Calculated properties

Ba4Ga in I4/m
functional: PBEsol
remark: without LO-TO splitting
highest Γ-point phonon frequency: 108 cm-1

C14H24N2NiO15P4 in C2/c, at a pressure of 1.5 GPa
functional: r2SCAN+rVV10
remark: without LO-TO splitting
highest Γ-point phonon frequency: 3384 cm-1

PbGe3O8 in C2/m, constrained to the SnGe3O8 lattice
functional: r²SCAN
calculated band gap Eg: 1.47 eV

Mo3Se2S2Te2 in Cm, at a pressure of 1.5 GPa
functional: r2SCAN+SOC
hole effective mass mh* harmonically averaged over directions: 0.905 m0

chalcopyrite CuBSe2 in I-42d, +1% biaxial strain in the (100) plane, other dimensions held
functional: HSE06
calculated band gap Eg: 2.49 eV

Ta2VMo5 in I4/mmm
functional: MS-PBEl
calculated band gap Eg: 0.00 eV

MgSc2Se2S2 in C2
functional: HSE06
calculated Eg (direct): 3.256 eV
hole effective mass mh* harmonically averaged over directions: 2.114 m0

Fe6GaTl in P4/mmm
functional: PBEsol
volume: 12.6 Å^3/atom

Ba4Rh2AgAuN2 in P4/mmm, P4/mmm order with 100% unlike pairs
functional: r²SCAN
volume: 25.1 Å^3/atom

ScHfNO2 in I212121
functional: PBEsol
calculated Eg (direct): 2.594 eV

CrMnPt4Al2 in P4/mmm, on the lattice of CrMnRh4Al2
functional: HSE06
near-Fermi-level density of states (DOS, window half-width ≈ 0.2 eV): 0.436 states/eV per atom
near-EF spin polarization: -21.04 %
maximum local spin moment: 4.211 μB

ScIn3S6 in R-3, +1% biaxial strain in the (10-10) plane, other dimensions held
functional: PBEsol
electron band mass: 0.14 m0